{"compound": "Cs6HBr5", "space_group": "C2/m", "method": "r2SCAN+rVV10", "effective mass of electrons [m_e]": 0.71}
{"compound": "CaBiSbO6", "space_group": "P-31c", "method": "r2SCAN meta-GGA", "effective mass of electrons [m_e]": 0.49}
{"compound": "AgIrCl6", "space_group": "C2", "method": "r2SCAN+rVV10", "effective mass of electrons [m_e]": 6.50}
{"compound": "KGdW2O8", "space_group": "C2/c", "method": "r2SCAN meta-GGA", "effective mass of electrons [m_e]": 3.10}
{"compound": "Fe5W(PO4)6", "space_group": "P1", "method": "r2SCAN+U", "effective mass of electrons [m_e]": 32.00}
{"compound": "CsLuMnO3", "space_group": "Cmcm", "method": "r2SCAN+U", "effective mass of electrons [m_e]": 0.53}
{"compound": "CaBiGaO5", "space_group": "C2/c", "method": "r2SCAN meta-GGA", "effective mass of electrons [m_e]": 0.40}
{"compound": "RbTmSeS", "space_group": "R3m", "method": "r2SCAN+rVV10", "effective mass of electrons [m_e]": 0.51}
{"compound": "YBO3", "space_group": "Ama2", "method": "r2SCAN meta-GGA", "effective mass of electrons [m_e]": 0.61}
{"compound": "Ag2UO2F4", "space_group": "C2/m", "method": "r2SCAN meta-GGA", "effective mass of electrons [m_e]": 33.00}
{"compound": "Fr2AuBr7", "space_group": "I4/mmm", "method": "r2SCAN+rVV10", "effective mass of electrons [m_e]": 0.38}
{"compound": "huntite CaMg3(CO3)4", "method": "r2SCAN meta-GGA", "effective mass of electrons [m_e]": 1.70}
{"compound": "CsCeSe2", "space_group": "P63/mmc", "method": "r2SCAN+rVV10", "effective mass of electrons [m_e]": 11.00}
{"compound": "Cs2RbRhF6", "space_group": "Fm-3m", "method": "r2SCAN meta-GGA", "effective mass of electrons [m_e]": 3.50}
{"compound": "ZnInGaSe4", "space_group": "I-4", "method": "r2SCAN+rVV10", "effective mass of electrons [m_e]": 0.16}
{"compound": "AgBS2", "space_group": "C2/c", "method": "r2SCAN+rVV10", "effective mass of electrons [m_e]": 0.69}